formula & space group & method & remark & energy relative to the composition-weighted average of Hg$_{3}$BiI$_{3}$ and Zn$_{3}$BiI$_{3}$ in their Pm forms [meV atom⁻¹] \\
\hline
Zn2HgBiI3 & Pm & hybrid DFT (HSE06) & doubtful: it includes the strain energy of another functional's geometry & -12.33 \\